B1 Li3 O3 (space group R3m) was studied in HSE06 hybrid DFT, where its computed band gap equals 6.8 eV.
Within HSE06 hybrid DFT, Ge1 Hf3 O8 (space group P-43m) is found to have a computed band gap of 6.1 eV.
Within r2SCANh, O6 Po1 Ra2 Ti1 (space group I4mm) is found to have a computed band gap of 3.7 eV.
Within r2SCAN meta-GGA, Lu2WO5 (space group C2/m) is found to have a computed band gap of 0.5 eV.
Within r2SCAN+U+rVV10, the manganese fluoride Mn12F23 (space group Imm2) is found to have a computed band gap of 1.0 eV.
the scandium iron hydride ScFeH4 (space group Cmcm) was studied in r2SCAN meta-GGA, where its computed band gap equals 0.0 eV.
pyrite-type PdSb2 was studied in HSE06 hybrid DFT, where its computed band gap equals 0.0 eV. Measurements on it find a band gap of 0 eV (a metal, no gap).
Within r2SCAN+U, Fe1 I1 K2 O6 (space group P-31c) is found to have a computed band gap of 2.1 eV.
Bi7Se9Br3 (space group P3) was studied in r2SCAN+rVV10, where its computed band gap equals 1.3 eV.
the magnesium cadmium sulfide MgCdS2 (space group P3m1) was studied in r2SCAN+rVV10, where its computed band gap equals 2.5 eV.
Within r2SCAN0, TlPF6 (space group R-3m) is found to have a computed band gap of 8.2 eV.
ScHf2 intermetallic (space group Fd-3m) was studied in DFT (PBE), where its computed band gap equals 0.0 eV.
the silver bismuth telluride AgBiTe2 (space group R-3m) was studied in HSE06 hybrid DFT, where its computed band gap equals 0.4 eV. In the lab, AgBiTe2 (rocksalt (B1), Fm-3m) shows a band gap of 0.3 eV.
half-Heusler VRuSb was studied in r2SCAN+rVV10, where its computed band gap equals 0.4 eV.
Within an optimally tuned hybrid with spin-orbit coupling, the sodium copper indium iodide NaCu2InI6 (space group C2) is found to have a computed band gap of 2.1 eV.
Ne2MoS2 (space group P3m1) was studied in HSE06 hybrid DFT, where its computed band gap equals 2.2 eV.